{"compound": "bare β-Si3N4 (0001) surface", "system": "Si atom (bonded to 3 C and N; Si-C 1.86 to 1.88 Å, Si-N 1.88 Å) of intact adsorbed SiMe3(NHSiMe3), areal coverage of 0.67 per square nanometer", "method": "HSE06 ΔSCF on r2SCAN+rVV10 geometries", "remark": "its lab check passed, but had no case like this; the surface is metastable, as it has a lower form; at best metastable, as a reacted form is lower", "Si 2p3/2 core ionization energy (relative to the vacuum level of the surface with no adsorbate, calibrated using one experimental peak) [eV]": 106.93, "Si 2p3/2 relative binding energy (substrate line set to zero) [eV]": 0.12}
{"compound": "clean (001)-oriented monoclinic HfO2 surface", "system": "Si atom (in F3Si; bonded to 3 F, and to O of the surface) of reacted SiF4 (split into F3Si (on Hf and O) and F (on Hf)), areal coverage of 0.95 per square nanometer", "method": "PBEsol ΔSCF on r2SCAN+rVV10 geometries", "remark": "its lab check passed, but had no case like this; the surface is metastable, as it has a lower form; other products may be lower", "Si 2p3/2 core ionization energy (relative to the vacuum level of the surface with no adsorbate, calibrated using one experimental peak) [eV]": 110.03}
{"compound": "(2×1)-reconstructed Si0.5Ge0.5(100) with each dimer atom capped by a single H", "system": "surface Si atom (bonded to Si and 2 Ge, and to Ti of the adsorbate; 0.1 Å above the adsorbate-free surface's top heavy atom) beside the adsorbed product of the step Si-H* + Ti(NMe2)4 → Si-Ti(NMe2)3* + HNMe2, areal coverage of 0.82 per square nanometer", "method": "PBEsol ΔSCF on r2SCAN+rVV10 geometries", "remark": "its lab check passed, but had no case like this; one random arrangement of the alloy; the product may have lower forms", "Si 2p3/2 core ionization energy (relative to the vacuum level of the surface with no adsorbate, calibrated using one experimental peak) [eV]": 103.72, "Si 2p3/2 relative binding energy (substrate line set to zero) [eV]": -0.36}
{"compound": "bare Si(100), with buckled dimers (p(2×2))", "system": "surface Si atom (bonded to 3 Si, and to Cl and Mo of the adsorbate; 0.4 Å below the adsorbate-free surface's top heavy atom) beside reacted MoCl5 (split into Cl3Mo (on Si) and 2 × Cl (on Si)), coverage 0.85 per nm²", "method": "HSE06 ΔSCF on r2SCAN+rVV10 geometries", "remark": "its lab check passed, but had no case like this; other products may be lower", "Si 2p3/2 core ionization energy (relative to the vacuum level of the surface with no adsorbate, calibrated using one experimental peak) [eV]": 105.00, "Si 2p3/2 relative binding energy (substrate line set to zero) [eV]": 0.70}